4H-SiC, B replacing C next to Cl replacing C, 4H polytype, charge +1, spin 1/2, on the hexagonal site of C and the quasi-cubic site of C, about Cs symmetry, nucleus: Si with 4 C at 1.88 to 1.91 Å and 1 Si at 2.61 Å, 2.61 Å from the atom with the most spin by r2SCAN on HSE06 geometries (remark: rough, as it's sensitive to the k-mesh; the isotropic part lacks core polarization) => isotropic ²⁹Si hyperfine parameter A_iso -11.2 MHz, anisotropic part b of the silicon-29 hyperfine interaction (where A∥ = a + 2b) -0.98 MHz
diamond cubic Si in Fd-3m, Bi on Si's site next to a vacancy of Si, charge 0, spin 1/2, about Cs symmetry, nucleus: Si with 3 Si at 2.34 to 2.35 Å, 3.85 Å from the atom with the most spin by PBEsol on HSE06 geometries (remark: the ground state is unsure; may be spin-contaminated; rough, as it's sensitive to the k-mesh; the isotropic part lacks core polarization) => isotropic ²⁹Si hyperfine parameter A_iso 54.9 MHz, anisotropic part b of the silicon-29 hyperfine interaction (where A∥ = a + 2b) 11.3 MHz